Computed values

DFT (r2SCAN) predicts that Be2 Mg1 O3 (Cmc2₁) (temperature: 300) has a lattice thermal conductivity along the c axis at 300 K (BTE, r2SCAN) of 39.46 W/m·K.
DFT (r2SCAN) predicts that C1 I6 La3 (P1̄) has a volume per atom of 47.2 A^3/atom.
derived from AMSET without the carriers' screening of phonons (r²SCAN's bands fitted to HSE06's, with spin-orbit coupling), and from the phonons' Boltzmann equation (r²SCAN+rVV10) gives Al1 Bi1 Na1 Sb3 (Pnma) (temperature: 300) a figure of merit zT at 600 K and optimal electron doping, with κl scaled from its 300 K value of 1.36.
r²SCAN, quasi-harmonic to first order predicts that O4 Sb1 Sc1 (P2/c) has a mean linear thermal expansion coefficient at 300 K from r2SCAN of 4.5 10⁻⁶/K, a r2SCAN average linear TEC in the range 300–1000 K of 5.9 10⁻⁶/K, a r2SCAN-calculated mean Grüneisen constant at 300 K of 0.92 and a thermal pressure coefficient αK_T at 300 K calculated with r²SCAN of 2.39 MPa/K.
r²SCAN+rVV10 predicts that Hg1 Te5 Zn4(2 0 1̄) surface (P2₁) has a specific surface energy of 0.35 J m⁻².
r²SCAN+rVV10 gives Ba3 O5 S2 Sn2(1 1 2) surface (P4/mmm) a specific surface energy of 1.28 J m⁻².
r²SCAN with the coupling to phonons predicts that Ge1 S3 Sc4 (R3̄m) (spin-orbit: if heavy) has an electronic heat capacity coefficient calculated with r2SCAN, after any correction for spin-orbit interaction of 10.67 mJ/(mol K²).
hybrid DFT (HSE06) gives Sn2Ge (Pnna) a theoretical bandgap of 1.20 eV.
DFT (r2SCAN) gives As2 Ca1 Sn2 (R3̄m) a mass per unit volume of 5.37 g/cc, an energy relative to the most stable decomposition products of -43 meV per atom and an electronic density of states at the Fermi level N(EF) of 0.06 per eV per atom.
perturbation theory (r²SCAN) predicts that Ba1 S4 Sn3 (Pm) has a high-frequency dielectric constant ε∞ used in the AMSET calculation of 9.7.
r²SCAN+rVV10 predicts that La3 Mg2 N4 (R3̄m) has a ΔR between polarizations at 555 nm of 2 points.
r²SCAN with independent particles and HSE06's gap, where absorption reaches 1 per μm gives Bi3 O7 Ru1 (P1̄) (gap: HSE06, wavelength: 193, thickness: 500) (remark: by direct transitions alone, 0.29 eV above the indirect gap) a photon energy at which the absorption coefficient reaches 1 μm⁻¹ of 1.56 eV.
DFT (r2SCAN) predicts that Ag1 Ge1 Te3 Y1 (R3m) has a G of 17 GPa and a Young's modulus of 45 GPa.
r²SCAN+rVV10 predicts that As3 Ga1(0001) surface (R3m) has a specific surface energy of 0.34 J m⁻².
perturbation theory (r²SCAN) gives In2SiTe (I-42d) (temperature: 300, bands: hse06, carriers: electrons, doping: 19) a high-frequency dielectric constant ε∞ used in the AMSET calculation of 11.8.
DFT (r2SCAN) predicts that the (1 0 1) surface of PbTiO₃ (lead titanate) (P4₁22) has a specific surface energy of 0.80 J m⁻².